Computed values

With r2SCAN meta-GGA, we obtain for the (101) surface plane of Nb4CrSi3 (space group I4/mcm) (top layer Nb, then Si) a surface energy of 2.33 J/m².

Calculations on the (001) surface plane of CaSbSe2F (space group P4/nmm) (top layer Se, then Sb) with r²SCAN+rVV10 yield a surface energy of 0.23 J/m².